DFT results

In the lab, NaS (P-62m) shows a formation enthalpy of -397.06 kJ/mol for Na2S2, or -1.0288 eV/atom (β, single crystal, 298.15 K). DFT-r2SCAN gives alpha-sodium disulfide (P-62m, #189) (remark: doubtful: it includes the strain energy of another functional's geometry) a formation energy per atom of -1.02 eV atom⁻¹.